## Mo₂KO₆F (space group #15)
r2SCAN + SOC results
spin splitting of the valence band: 0.00 meV
VB spin-splitting coefficient α: 0.00 eV Å
conduction-electron spin splitting: 0.00 meV
conduction-band spin-splitting coefficient α: 0.00 eV Å

## Hf₇SiO₁₆ (space group #2)
r2SCAN + SOC results
spin splitting of the valence band: 0.00 meV
VB spin-splitting coefficient α: 0.00 eV Å
conduction-electron spin splitting: 0.00 meV
conduction-band spin-splitting coefficient α: 0.00 eV Å

## UBaON₂ (space group #123)
r2SCAN + SOC results
spin splitting of the valence band: 0.00 meV
VB spin-splitting coefficient α: 0.00 eV Å
conduction-electron spin splitting: 0.00 meV
conduction-band spin-splitting coefficient α: 0.00 eV Å

## Zr₂As₂O₁₂S (space group #9)
r2SCAN + SOC results
spin splitting of the valence band: 0.00 meV
conduction-electron spin splitting: 17 meV
conduction-band spin-splitting coefficient α: 0.21 eV Å

## Hg3SbAsS3 (space group P21/c)
r2SCAN + SOC results
spin splitting of the valence band: 0.00 meV
VB spin-splitting coefficient α: 0.00 eV Å
conduction-electron spin splitting: 0.00 meV
conduction-band spin-splitting coefficient α: 0.00 eV Å

## C₁₁H₁₀N₄O (space group #41)
r2SCAN + SOC results
spin splitting of the valence band: 0.00 meV
conduction-electron spin splitting: 0.00 meV

## NbCsBr₆ (space group #15)
r2SCAN + SOC results
spin splitting of the valence band: 0.00 meV
VB spin-splitting coefficient α: 0.00 eV Å
conduction-electron spin splitting: 0.00 meV
conduction-band spin-splitting coefficient α: 0.00 eV Å

## C₁₄H₁₀N₈S₂ (space group #2)
r2SCAN + SOC results
spin splitting of the valence band: 0.00 meV
VB spin-splitting coefficient α: 0.00 eV Å
conduction-electron spin splitting: 0.00 meV
conduction-band spin-splitting coefficient α: 0.00 eV Å

## NbZnO₃F (space group #12)
r2SCAN + SOC results
spin splitting of the valence band: 0.00 meV
VB spin-splitting coefficient α: 0.00 eV Å
conduction-electron spin splitting: 0.00 meV
conduction-band spin-splitting coefficient α: 0.00 eV Å

## NaK₅O₃ (space group #12)
r2SCAN + SOC results
spin splitting of the valence band: 0.00 meV
VB spin-splitting coefficient α: 0.00 eV Å
conduction-electron spin splitting: 0.00 meV
conduction-band spin-splitting coefficient α: 0.00 eV Å

## K₆Br₂Cl₃F (space group #12)
r2SCAN + SOC results
spin splitting of the valence band: 0.00 meV
VB spin-splitting coefficient α: 0.00 eV Å
conduction-electron spin splitting: 0.00 meV
conduction-band spin-splitting coefficient α: 0.00 eV Å

## SnBa₃S₄ (space group #25)
r2SCAN + SOC results
spin splitting of the valence band: 6 meV
VB spin-splitting coefficient α: 0.07 eV Å
conduction-electron spin splitting: 98 meV
conduction-band spin-splitting coefficient α: 0.89 eV Å

## GaIrVLi (space group #216)
r2SCAN + SOC results
spin splitting of the valence band: 130 meV
conduction-electron spin splitting: 0.00 meV

## La2S3 (space group R-3c)
r2SCAN + SOC results
spin splitting of the valence band: 0.00 meV
VB spin-splitting coefficient α: 0.00 eV Å
conduction-electron spin splitting: 0.00 meV
conduction-band spin-splitting coefficient α: 0.00 eV Å

## RbAg2ZnF5 (space group Immm)
r2SCAN + SOC results
spin splitting of the valence band: 0.00 meV
VB spin-splitting coefficient α: 0.00 eV Å
conduction-electron spin splitting: 0.00 meV
conduction-band spin-splitting coefficient α: 0.00 eV Å

## TlPbO(AsO4) (space group C2/c)
r2SCAN + SOC results
spin splitting of the valence band: 0.00 meV
VB spin-splitting coefficient α: 0.00 eV Å
conduction-electron spin splitting: 0.00 meV
conduction-band spin-splitting coefficient α: 0.00 eV Å

## Ba₂ReO₆H (space group #8)
r2SCAN + SOC results
spin splitting of the valence band: 0.00 meV
conduction-electron spin splitting: 8 meV
conduction-band spin-splitting coefficient α: 0.13 eV Å

## CaSrAsBr (space group #160)
r2SCAN + SOC results
spin splitting of the valence band: 0.00 meV
conduction-electron spin splitting: 0.00 meV

## KNa2LiBr4 (space group Cmcm)
r2SCAN + SOC results
spin splitting of the valence band: 0.00 meV
VB spin-splitting coefficient α: 0.00 eV Å
conduction-electron spin splitting: 0.00 meV
conduction-band spin-splitting coefficient α: 0.00 eV Å

## C10H17O2PS (space group C2)
r2SCAN + SOC results
spin splitting of the valence band: 6 meV
conduction-electron spin splitting: 0.00 meV

## LaLiRb₂Br₆ (space group #14)
r2SCAN + SOC results
spin splitting of the valence band: 0.00 meV
VB spin-splitting coefficient α: 0.00 eV Å
conduction-electron spin splitting: 0.00 meV
conduction-band spin-splitting coefficient α: 0.00 eV Å

## Re₂HgO₈ (space group #147)
r2SCAN + SOC results
spin splitting of the valence band: 0.00 meV
VB spin-splitting coefficient α: 0.00 eV Å
conduction-electron spin splitting: 0.00 meV
conduction-band spin-splitting coefficient α: 0.00 eV Å

## RhK₂Br₅ (space group #63)
r2SCAN + SOC results
spin splitting of the valence band: 0.00 meV
VB spin-splitting coefficient α: 0.00 eV Å
conduction-electron spin splitting: 0.00 meV
conduction-band spin-splitting coefficient α: 0.00 eV Å

## CH6N6O5 (space group P-1)
r2SCAN + SOC results
spin splitting of the valence band: 0.00 meV
VB spin-splitting coefficient α: 0.00 eV Å
conduction-electron spin splitting: 0.00 meV
conduction-band spin-splitting coefficient α: 0.00 eV Å

## CsRb2Ca2F7 (space group I4/mmm)
r2SCAN + SOC results
spin splitting of the valence band: 0.00 meV
VB spin-splitting coefficient α: 0.00 eV Å
conduction-electron spin splitting: 0.00 meV
conduction-band spin-splitting coefficient α: 0.00 eV Å

## AgCu3In4Te8 (space group P1)
r2SCAN + SOC results
spin splitting of the valence band: 0.00 meV
VB spin-splitting coefficient α: 0.15 eV Å
conduction-electron spin splitting: 0.00 meV
conduction-band spin-splitting coefficient α: 0.18 eV Å

## BeHg₄Se₅ (space group #82)
r2SCAN + SOC results
spin splitting of the valence band: 0.00 meV
VB spin-splitting coefficient α: 0.57 eV Å
conduction-electron spin splitting: 0.00 meV
conduction-band spin-splitting coefficient α: 0.53 eV Å

## TaGaO₄ (space group #30)
r2SCAN + SOC results
spin splitting of the valence band: 2 meV
conduction-electron spin splitting: 0.00 meV
conduction-band spin-splitting coefficient α: 0.11 eV Å

## InNaK₂F₆ (space group #225)
r2SCAN + SOC results
spin splitting of the valence band: 0.00 meV
VB spin-splitting coefficient α: 0.00 eV Å
conduction-electron spin splitting: 0.00 meV
conduction-band spin-splitting coefficient α: 0.00 eV Å

## NH4ZrSnF7 (space group Pmna)
r2SCAN + SOC results
spin splitting of the valence band: 0.00 meV
VB spin-splitting coefficient α: 0.00 eV Å
conduction-electron spin splitting: 0.00 meV
conduction-band spin-splitting coefficient α: 0.00 eV Å

## K5InO4 (space group Pmmn)
r2SCAN + SOC results
spin splitting of the valence band: 0.00 meV
VB spin-splitting coefficient α: 0.00 eV Å
conduction-electron spin splitting: 0.00 meV
conduction-band spin-splitting coefficient α: 0.00 eV Å

## BaSeO3 (space group Pnma)
r2SCAN + SOC results
spin splitting of the valence band: 0.00 meV
VB spin-splitting coefficient α: 0.00 eV Å
conduction-electron spin splitting: 0.00 meV
conduction-band spin-splitting coefficient α: 0.00 eV Å